1. a-In-Ga-O (cation ratio In:Ga = 1:5), Ga atom (bonded to 4 O; 3.57 Å from the defect) at interstitial H (charge -1; as a hydroxyl; nearest metals Ga at 2.4 Å, Ga at 2.5 Å, In at 2.6 Å, Ga at 3.0 Å and Ga at 3.1 Å): LAK on r²SCAN geometries (remark: such values missed their lab check; a learned potential made the glass; metals trap two of the electrons, and in HSE06 such forms are almost never as stable as charge +1) ⁷¹Ga NMR quadrupolar coupling parameter C_Q -17.2 MHz
2. a-InGaZnO (In:Ga:Zn = 1:4:1), O atom (bonded to 2 In, 1 Ga and 1 Zn at 1.88 to 2.27 Å), quenched structure 7, no defects: LAK on r²SCAN geometries (remark: such values missed their lab check; a learned potential made the glass) NQCC C_Q for ¹⁷O 2.24 MHz
3. rutile SnO₂(110), hydroxylated with 4.7 terminal OH/nm² and 4.7 bridging OH/nm², reaction O-H* + SnMe(NMe2)3 → O-Sn(NMe2)3* + CH4 (first ligand exchange), lateral cell area of 1.29 nm²: transition-state theory on rev-vdW-DF2//r²SCAN+rVV10 (remark: r2SCAN+rVV10 missed its lab check on barriers; a barrierless path may exist; a lower path may exist; charge probably enters the slab's conduction band, so it's sensitive to the k-mesh and method; sensitive to the slab's thickness) lg(k/s⁻¹), adsorbed state → TS, at 100 °C -5.1, lg(k/s⁻¹), adsorbed state → TS, at 200 °C -1.4, lg(k/s⁻¹), adsorbed state → TS, at 300 °C 1.0, lg(k/s⁻¹), adsorbed state → TS, at 400 °C 2.7
4. wurtzite AlN (P63mc), Ti on Al's site next to Zr on Al's site, charge +1, spin 1/2, about Cs symmetry, nucleus: Al with 4 N at 1.87 to 1.90 Å, 3.16 Å from the atom with the most spin, mean of 2 alike: HSE06 hybrid DFT (remark: the isotropic part lacks core polarization) smallest-magnitude principal value of the ²⁷Al hyperfine tensor 8.57 MHz, principal ²⁷Al hyperfine coupling of second-largest magnitude 9.01 MHz, largest-magnitude principal value of the ²⁷Al hyperfine tensor 11.4 MHz
5. CuAl2 (I4/mcm), C16 structure, in tension along [001], other stresses relaxed: r2SCAN meta-GGA effective elastic modulus of the slowest sound wave at tensile strain ε = 5.6% 8.5 GPa
6. monoclinic ZrO2 (P21/c), Si on Zr's site next to Y on Zr's site, charge -1, C1 symmetry, local vibrational mode: the 2nd highest of 3: PBEsol at r²SCAN's lattice (remark: its lab check passed, but had no case like this) ω_harm 875 cm^-1
7. CuAu-I ordered InGaAs₂, vacancy–Be complex (Vac_As–Be_Ga), In and Ga in alternate (001) planes (the real alloy is mostly random), charge 0, atom: Be with 3 As at 2.21 to 2.23 Å, part of the defect: r²SCAN ΔSCF (remark: such values missed their lab check, which had only other elements; one k-point can split like atoms by about 0.3 eV; functionals differ on Be's initial-state shifts) initial-state component of the Be 1s XPS chemical shift, referenced to beryllium substituting for gallium in the -1 charge state 0.39 eV, Be 1s XPS shift due to final-state effects (referenced to beryllium substituting for gallium in the -1 charge state) 0.15 eV
8. p(2×2) asymmetric-dimer phase of bare Si(100), band of the N-C stretch of CH3 bonded to N (mixed with the C-C stretch of CH3 bonded to C; the lower in wavenumber of 2 such; 3 modes per cell) at the reacting site after the step Hf(NEtMe)4 → Hf(NEtMe)3* + NEtMe*, A_cell = 1.2 nm²: r²SCAN+rVV10 (remark: the product may have lower forms) min. harmonic freq. in the band 976 cm^-1, upper end of the band's harmonic frequency range 1019 cm^-1, ν̃_harm (E ⊥ surface) 1006 cm^-1, harmonic frequency for in-plane polarization 996 cm^-1
9. a-In-Ga-O (cation ratio In:Ga = 1:1), O atom (bonded to 1 In and 2 Ga; 2.91 Å from the defect) at an O vacancy holding two H (charge +2; as one H on metal and a hydroxyl; the missing O was bonded to 2 In and 1 Ga; nearest metals Ga at 1.8 Å, In at 2.3 Å, In at 2.9 Å, In at 3.7 Å and Ga at 3.7 Å): r2SCAN meta-GGA (remark: not checked against measurements; a learned potential made the glass; without the cell's charged background, about 0.2 eV higher per unit of positive charge; with the core hole its sign may differ) O 1s BE shift (initial state only) vs. mean O BE of the defect-free film 0.08 eV, initial-state O 1s core-level shift (CLS) from the same atom's binding energy in the pristine structure 0.05 eV
10. a-Ga-Zn-O (cation ratio Ga:Zn = 1:1), Zn atom (bonded to 4 O; 3.86 Å from the defect) at interstitial H (charge -1; as H on metal; nearest metals Zn at 1.7 Å, Zn at 1.8 Å, Zn at 2.3 Å, Zn at 2.4 Å and Zn at 2.7 Å): HSE06 on r²SCAN geometries (remark: such values missed their lab check; a learned potential made the glass; usually not the lowest form at this charge; includes a lasting rearrangement of the glass) ⁶⁷Zn C_Q -23.9 MHz
11. a single Ni adatom on Cu(100) under 3% of biaxial tension: r²SCAN+rVV10 (remark: this method missed its lab check on metal adatoms) adatom adsorption energy E_ads (gas-phase atom as zero, negative if bound) -3.493 eV
12. SiH₃CH₃* on Si-terminated NbSi₂(101̄2) precovered with 13.7 Si*/nm², lateral cell area: 1.53 nm²: rev-vdW-DF2 (remark: the layer has a lower arrangement that the search missed) net adsorbate charge (Bader partitioning of the electron density) -0.04 e, ΔΦ_ads -0.10 eV, ω_max of the adsorbate (harmonic) 3023 cm^-1
13. cubic boron arsenide (F4̄3m, #216), H interstitial, spin-polarized, total moment 1 μB at charge state 0 and 0 μB at charge state -1, not the lowest-energy structure but a metastable one at charge state 0: HSE06 hybrid DFT (remark: such energies were too low in their lab check) vertical emission energy for radiative electron capture at charge state 0 0.69 eV, vertical photoionisation energy for electron release from charge state -1 1.39 eV, vertical optical emission energy, defect to valence band, charge -1 before capture 0.44 eV, vertical valence-band-to-defect transition energy, initial charge 0 1.13 eV
14. the reaction Ti(N(CH3)2)4(g) + SiH3CH3(g) → TiSi(s) + 4 CH3NCH2(g) + 3 H2(g) + CH4(g): r²SCAN+rVV10//rev-vdW-DF2 (remark: this method missed its lab check, putting depositions too far uphill) ZPE-uncorrected reaction energy (electronic energies only) 5.19 eV, ΔG at 200 °C with each gas at 1 bar 0.74 eV, ΔG at 300 °C with each gas at 1 bar -0.05 eV, ΔG at 400 °C with each gas at 1 bar -0.85 eV
15. HfO₂ (polar orthorhombic, No. 29) doped with Sc and V on 3.12% and 3.12% of the cation sites respectively, mechanically free, single Hf₃₀ScVO₆₄ SQS, monodomain, long axis as 1, polarization as 3, sign of P taken from the fluorite reference: r2SCAN meta-GGA (remark: not checked against measurements) piezoelectric strain constant d33 -1.6 pm/V, piezoelectric strain constant d31 -7.2 pm/V, piezoelectric strain constant d32 -1.7 pm/V, piezoelectric strain constant d15 -6.7 pm/V, piezoelectric strain constant d24 6.6 pm/V, d33,f piezo coefficient of a clamped thin film (c-axis direction) -3.76 pm/V
16. the reaction Mo((CH3)3CN)2(N(CH3)2)2* → Mo(CH3C(CH2)(CH3)N)((CH3)3CN)(N(CH3)2)2* + H* on Mo(321) precovered with 5.4 CO per nm², 1.67 nm² cell: harmonic transition-state theory on RPBE//rev-vdW-DF2 (remark: may be too fast, as any rise to the separated fragments isn't counted; the reactant is unbound in this method, so this means little) log10 of the forward rate constant in s⁻¹ at 200 °C 6.7, log10 of the forward rate constant in s⁻¹ at 300 °C 7.8, log10 of the forward rate constant in s⁻¹ at 400 °C 8.6
17. C1 N1 Ti2 (I4₁/amd, #141), Fe-on-N substitution, ordered alloy: RPBE on r²SCAN geometries (remark: not checked against measurements) dissolution energy of Fe with bulk Fe and N₂ as reference states 6.01 eV
18. bare α-Al2O3(0001), surface Al atom (bonded to 3 O and H; 0.3 Å above the adsorbate-free surface's top heavy atom) beside intact adsorbed BH3, coverage 0.73 per nm²: r²SCAN+rVV10 length of the shortest aluminum–oxygen bond 1.69 Å, longest Al–O bond length 1.79 Å, internuclear distance of the aluminum-hydrogen bond 1.72 Å
19. c-SrTiO₃:F (Pm-3m) with F_O on 2.08% of O sites, 1.0×10²¹ cm⁻³, periodically repeated neutral dopants, lattice constants fixed at the undoped r2SCAN values, no SOC: r2SCAN meta-GGA (remark: the same calculation in HSE06 missed its lab check; forms that distort the whole host were lower) calculated bandgap shift upon doping, measured between the host-like band edges 0.137 eV
20. Zn₂SnO₄ (P₄₁₂₂) with Hf at 3.12% of the Zn positions and a dopant density of 7.7×10^20 cm^-3, periodic supercell, dopant charge state q = 0, site next to 6 O, undoped r2SCAN cell parameters, SOC not included: TASK on r²SCAN geometries (remark: the same calculation in HSE06 missed its lab check) E_F − E_V 4.086 eV, increase in the optical gap ΔE_g,opt 1.190 eV, optical (conductivity) effective mass of electrons 0.494 m_e, unscreened Drude plasma energy 2.08 eV
21. the reaction H2O* → OH* + H* on Al-terminated Ni2Al3(10-11): r²SCAN+rVV10//rev-vdW-DF2 (remark: the same calculation in rev-vdW-DF2 missed its lab check) activation energy from the adsorbed reactant 0.36 eV, saddle-point energy with respect to the gaseous reactant -0.49 eV
22. gas-phase dissociative ionization e⁻ + BMe3(PMe3) → BMe3 + PMe3⁺ + 2 e⁻: CCSD(T)//ωB97X-D3(BJ) (remark: not checked against measurements) thermochemical threshold at 0 K 8.58 eV
23. amorphous In-Ga-Zn oxide (In:Ga:Zn = 2:3:1), Ga atom (with a share of the trapped electrons; neighbours O at 1.90, 1.96 and 2.01 Å; nearest metal Ga at 2.62 Å; 1.43 Å from the defect) at an O vacancy with one H 2.9 Å away (charge -1; as H on metal; the missing O was bonded to 1 In and 2 Ga; the metals nearest to the vacant site are Ga at 1.4 Å, Ga at 1.6 Å, In at 2.2 Å, Ga at 2.8 Å and Ga at 3.5 Å): r2SCAN meta-GGA (remark: not checked against measurements; a learned potential made the glass; metals trap two of the electrons, and in HSE06 such forms are almost never as stable as charge +1; without the cell's charged background, about 0.2 eV higher per unit of positive charge; with the core hole its sign may differ) Ga 1s BE shift (initial state only) vs. mean Ga BE of the defect-free film 0.31 eV, initial-state Ga 1s core-level shift (CLS) from the same atom's binding energy in the pristine structure 0.06 eV
24. amorphous-phase InGaZnO₄, Zn atom (bonded to 4 O; to 5 O without the defect; 2.36 Å from the defect) at an O vacancy (charge +2; the missing O was bonded to 1 In and 2 Zn; nearest metals Zn at 2.0 Å, In at 2.2 Å, Zn at 2.4 Å, Ga at 2.7 Å and Ga at 2.7 Å): r2SCAN meta-GGA (remark: not checked against measurements; a learned potential made the glass; without the cell's charged background, about 0.2 eV higher per unit of positive charge; with the core hole its sign may differ) Zn 1s BE shift (initial state only) vs. mean Zn BE of the defect-free film 0.28 eV, initial-state Zn 1s core-level shift (CLS) from the same atom's binding energy in the pristine structure 0.32 eV
25. aqueous cleavage of the Si-O bond of Si(OH)3-OAs(OH)2 (a cluster model of arsenic-doped oxide) by HF with HCl, 3 additional explicit water molecules, 1 M preassociated etchant, associative pathway: LC-ωPBE-D3(BJ)/SMD//B3LYP-D4 (remark: this method missed its lab check; the change with temperature is unreliable) log₁₀(k_TST/s⁻¹) per bond (80 °C, [preassociated etchant] = 1 M) 4.5
26. a-InGaZnO (In:Ga:Zn = 4:1:1), H atom (neighbours Ga at 1.72 Å (which has 2 O), In at 2.07 Å (5 O), In at 2.34 Å (5 O); nearest O at 2.58 and 2.86 Å) at an O vacancy holding one H (charge 0; as H on metal; the missing O was bonded to 3 In; nearest metals Ga at 2.0 Å, In at 2.3 Å, In at 2.3 Å, In at 2.6 Å and In at 3.7 Å): r2SCAN meta-GGA (remark: a learned potential made the glass; the structure isn't a minimum in HSE06; it may ionize in a larger cell; this form is never the stable one in HSE06) spin-up minus spin-down s-electron count in the atomic PAW sphere 0.025 electrons
27. gas-phase dissociative electron attachment e⁻ + SbCl2(OtBu) → SbCl(OtBu)⁻ + Cl: CCSD(T)//ωB97X-D3(BJ) (remark: not checked against measurements) thermochemical threshold at 0 K 1.94 eV
28. otherwise H-covered Ge(110), gain peak (mostly the Si-H stretch of SiH3 bonded to Si) in the infrared difference spectrum (after less before, reacting groups only, field normal to the surface, 20 cm-1 line width) of the step Si2H6(g) → Si2H5* + H* (at two bonded surface atoms (bare Ge and bare Ge)), 1.4 nm² cell: r²SCAN+rVV10 (remark: not checked against measurements; the product may have lower forms) increase in I_IR per cell, reported as one line of the same peak amplitude 58 km/mol
29. amorphous SiO₂ with 4.1 OH/nm², band of the Hf-N stretch of N bonded to two C and Hf (mixed with the N-C stretch of CH3 bonded to N; the lower in wavenumber of 2 such; one mode per cell) at the reacting site before the step O-H* + (O)2Hf(NEtMe)2* → (O)3Hf(NEtMe)* + HNEtMe (earlier: Hf(NEtMe)4 binds at O-H and loses NEtMe as HNEtMe, then the grafted group loses NEtMe as HNEtMe to another O-H), A_cell = 1.5 nm²: rev-vdW-DF2 (remark: one small patch, and a learned potential made the glass) mean internuclear distance r of the bonds taking part in the stretch 2.027 Å
30. single Ag atom adsorbed on Pt(111) at a biaxial strain of −3%: transition-state theory on RPBE with r²SCAN+rVV10's prefactor (remark: not checked against measurements) adatom hop rate per path along the easy diffusion direction at 25 °C 6.5e+10 s⁻¹
31. a-Ga-Zn-O (cation ratio Ga:Zn = 5:1), Ga atom (bonded to 5 O; 3.93 Å from the defect) at interstitial H (charge +1; as a hydroxyl; nearest metals Ga at 2.5 Å, Ga at 2.5 Å, Ga at 2.8 Å, Zn at 3.1 Å and Zn at 3.3 Å): LAK on r²SCAN geometries (remark: such values missed their lab check; a learned potential made the glass) ⁷¹Ga NMR quadrupolar coupling parameter C_Q 20.1 MHz
32. initially bare Ag(111), after adsorbing 1.2 O per nm², removal of one surface atom as AgO(g), 0.86 nm² cell: rev-vdW-DF2//r²SCAN+rVV10 (remark: not checked against measurements; an upper bound) E_rem, lowest value among the sites found, any ligands sourced from the surface 4.60 eV